First-principles data

Calculations on GeSiON2 (Cm) with r2SCAN meta-GGA yield an E_form of -1.24 eV atom⁻¹.
With r2SCANh, we obtain for SrMn₂As₂ (I4/mmm) an E_form of -0.97 eV atom⁻¹.
With r2SCAN+U, we obtain for BaCaFe4O7 (Pna21) an E_form of -2.11 eV atom⁻¹.
In the lab, MgCr2O4 (Fd-3m) shows a formation enthalpy of -1771.1 kJ/mol (298 K). With HSE06 hybrid DFT, we obtain for MgCr2O4 (Fd-3m) an E_form of -2.55 eV atom⁻¹.